crystal  case  method  remark  result
reaction Rh(acac)(cod)* → Rh(CH3C(O)CHC(CH2)O)(cod)* + H* on Rh(100)  acac: acetylacetonate, cod: 1,5-cyclooctadiene  rev-vdW-DF2  this method puts whole depositions too far uphill; a bond is so stretched that an adsorbate may be little more than its pieces  surface reaction energy ΔE, each adsorbate in its own cell -0.30 eV
reaction Al(Me-amd)Cl* → Al(Me-amd)* + Cl* on Al-terminated Ni2Al3(10-11)  Me-amd: N,N'-dimethylacetamidinate  optB88-vdW//rev-vdW-DF2  this method puts whole depositions too far uphill  surface reaction energy ΔE, each adsorbate in its own cell 0.26 eV
otherwise H-covered Ge(001)-2×1  reaction AsH2* + H* → AsH* + H2(g) (elimination from an adsorbed fragment; the group's H leaves with the other site's H) at the two atoms of one dimer (Ge-AsH2 and Ge-H), 2.56 nm² cell  RPBE//r²SCAN+rVV10  not checked against measurements  ΔEr at the best site identified, products at infinite separation 0.66 eV
elementary step CHCCH(CH)O* + * → CHCHO* + CHC* on Ir(100)  -  rev-vdW-DF2  not checked against measurements  surface reaction energy ΔE, each adsorbate in its own cell -0.73 eV
reaction MoH2Cp2* + H* → MoHCp2* + H2* on Mo(111)  -  RPBE//rev-vdW-DF2  this method puts whole depositions too far uphill; an adsorbate's ring lies on the surface, and has nearly left its metal  surface reaction energy ΔE, each adsorbate in its own cell 0.67 eV
the reaction Ru(cymene)(chd)* → Ru(chd)* + cymene* on Ru(10-11)  chd: 1,3-cyclohexadiene, cymene: p-cymene  r²SCAN+rVV10//rev-vdW-DF2  this method puts whole depositions too far uphill; an adsorbate's ring lies on the surface, and has nearly left its metal  surface reaction energy ΔE, each adsorbate in its own cell -3.68 eV
MoN(PF3)2_ads → MoN(PF3)_ads + PF3_ads on Mo2N(001) (β phase, Mo/N surface termination)  -  RPBE//rev-vdW-DF2  this method puts whole depositions too far uphill; a ligand is bound by another atom than usual  surface reaction energy ΔE, each adsorbate in its own cell -0.04 eV
fluorine-passivated Si(100)-2×1 surface with one fluorine atom on each dimer atom  etch step F(g) → F (on the site's own Si), with the surface's Si-Si parted (the first reaction of F• near the Si-Si dimer bond of (*Si)2(*SiF)SiF; biaxially strained by -2%), 1.14 nm² slab model  rev-vdW-DF2//r²SCAN+rVV10  not checked against measurements  product energy minus the sum of the isolated reactant energies -3.86 eV